CaAgYZn in P4mm, #99
functional: PET-OMat-S (machine-learned potential)
modulus of rigidity (Hill average): 25.45 GPa
isotropic Young's modulus in the Voigt–Reuss–Hill (VRH) scheme: 64.26 GPa
C11: 69.90 GPa
C12: 34.28 GPa
C13: 31.52 GPa
C33: 71.16 GPa

W7Cu in C2/m
functional: EAM (force field)
modulus of rigidity (Hill average): 138.4 GPa
isotropic Young's modulus in the Voigt–Reuss–Hill (VRH) scheme: 352.6 GPa
polycrystalline Poisson's ratio ν (Hill average): 0.274
aggregate compressional wave velocity VP: 4.980 km/s
transverse acoustic velocity vT in polycrystalline form: 2.779 km/s
Debye temperature (elastic): 368.4 K

HfAgPtPd in Pmmm, #47
functional: SevenNet-l3i5 (machine-learned potential)
remark: doubtful: it relaxed to a cell whose proportions differ from the given one's by over 8%
modulus of rigidity (Hill average): 39.38 GPa
isotropic Young's modulus in the Voigt–Reuss–Hill (VRH) scheme: 109.5 GPa
polycrystalline Poisson's ratio ν (Hill average): 0.391
aggregate compressional wave velocity VP: 3.919 km/s
transverse acoustic velocity vT in polycrystalline form: 1.659 km/s
Debye temperature (elastic): 216.9 K

ScBiS₂ in C2/c, #15
functional: MACE-MPA-0 (machine-learned potential)
modulus of rigidity (Hill average): 15.60 GPa
isotropic Young's modulus in the Voigt–Reuss–Hill (VRH) scheme: 42.90 GPa
polycrystalline Poisson's ratio ν (Hill average): 0.375
aggregate compressional wave velocity VP: 3.858 km/s
transverse acoustic velocity vT in polycrystalline form: 1.727 km/s
Debye temperature (elastic): 197.7 K

PdIn₃ in Cmcm, #63
functional: PET-OMat-S (machine-learned potential)
modulus of rigidity (Hill average): 14.19 GPa
isotropic Young's modulus in the Voigt–Reuss–Hill (VRH) scheme: 38.02 GPa
polycrystalline Poisson's ratio ν (Hill average): 0.340
aggregate compressional wave velocity VP: 2.791 km/s
transverse acoustic velocity vT in polycrystalline form: 1.374 km/s
Debye temperature (elastic): 157.3 K

Sn₄AsI₅ in C2/m, #12
functional: PET-OMat-S (machine-learned potential)
modulus of rigidity (Hill average): 8.99 GPa
isotropic Young's modulus in the Voigt–Reuss–Hill (VRH) scheme: 21.65 GPa
polycrystalline Poisson's ratio ν (Hill average): 0.205
aggregate compressional wave velocity VP: 2.199 km/s
transverse acoustic velocity vT in polycrystalline form: 1.340 km/s
Debye temperature (elastic): 129.6 K

La₃Y₃In₂GaGe₃ in C2, #5
functional: MACE-MPA-0 (machine-learned potential)
modulus of rigidity (Hill average): 31.83 GPa
isotropic Young's modulus in the Voigt–Reuss–Hill (VRH) scheme: 80.43 GPa
maximum phonon frequency at Γ (simulation cell): 169.8 cm⁻¹
mixing enthalpy with respect to Amm2 LaYGaGe and Amm2 LaYInGe: 4.277 meV per atom
polycrystalline Poisson's ratio ν (Hill average): 0.263
aggregate compressional wave velocity VP: 4.015 km/s

Mn3Fe in Pm-3m
functional: PET-OMAD-S (machine-learned potential)
modulus of rigidity (Hill average): 124.2 GPa
isotropic Young's modulus in the Voigt–Reuss–Hill (VRH) scheme: 324.6 GPa
C11: 372.1 GPa
C12: 233.4 GPa
C44: 183.5 GPa
polycrystalline Poisson's ratio ν (Hill average): 0.306